DFT results

Task: estimate the r2SCAN+rVV10 result for the reaction Sn (adatom) + Si (top layer) → Sn (top layer) + Si (adatom) (incorporation of an adatom) on 2×1-reconstructed clean Si(001) surface at +3.0% biaxial in-plane strain (lateral cell area of 2.51 nm²).
Answer: d<sub>avg</sub>(Sn–host) for the bonds of top-layer Sn 2.70 Å